Computed values

compound; space group; method; result
YbC6; P63/mmc, hexagonal; r2SCAN; "ε2^inter(0.5 eV) 37; ε2^inter(0.75 eV) 13; ε2^inter(1 eV) 15; ε2^inter(1.25 eV) 20; ε2^inter(1.5 eV) 12; ε2^inter(2 eV) 4.1"
FeNbO4; Pnc2; r2SCAN+U; "effective mass of electrons along the crystallographic b axis 3.4 m0; electron effective mass along a 11 m0"
Ca4Cu3Zn2P5; P63/mmc; r2SCAN; "electron effective mass in the ab plane 0.69 m0; me*[001] 1.8 m0"
BiSn4Te3; I4/mmm, tetragonal; r2SCAN+rVV10; "CIELAB lightness L* 89; CIELAB a* 1; b* -3; CIELAB chroma C* 3"
DyTc2; P63/mmc, hexagonal; r2SCAN; "plasma frequency 3.86 eV; rms electron group velocity at EF 2.93 ×10⁵ m/s; product of electrical resistivity ρ and carrier mean free path λ 11.7 ×10⁻¹⁶ Ω m²; lowest Drude plasma frequency 3.46 eV; ωp,max 4.04 eV; figure of merit ρλ along the optimal transport axis 10.8 ×10⁻¹⁶ Ω m²"
Tl2BaFe3F12; C2/m, monoclinic; r2SCAN+U; me* (22° from c*) 21 m0
MgMnInO4; P4122, tetragonal; r2SCAN+U; "Mn NQCC (absolute value) 36.1 MHz; frequency of the uppermost Mn NQR line 10.8 MHz; main component Vzz of the EFG tensor at In 8.90 ×10²¹ V/m²; EFG asymmetry parameter η at the In site 0.94; In NQCC (absolute value) 166 MHz; frequency of the uppermost In NQR line 25.6 MHz"
Cs4AuI7; C2/m, monoclinic; r2SCAN+rVV10; "partial DOS of Au 5d states at EF per eV and Au atom 0.38; partial DOS of I 5p states at EF per eV and I atom 0.18"
cubic Laves phase Au2Pb; -; r2SCAN; "NN Au–Au separation 2.84 angstrom; Au–Pb nearest-neighbor distance 3.33 angstrom"
Cr3Fe3GeAs2; P-62m, hexagonal; r2SCAN; "magnetization 0.43 T; spin polarization ratio at the Fermi level 37 %"
Sc6GeP2Se3; C2/m, monoclinic; r2SCAN; "volume-normalized absorption cross section of a small nanosphere in water (400–700 nm) 15 μm²/μm³; volume-normalized absorption cross section of a small nanosphere in water (700–1350 nm) 9.7 μm²/μm³"
Mg3MnI8; R-3m, rhombohedral; r2SCAN+U+rVV10; average electron effective mass 1.10 m0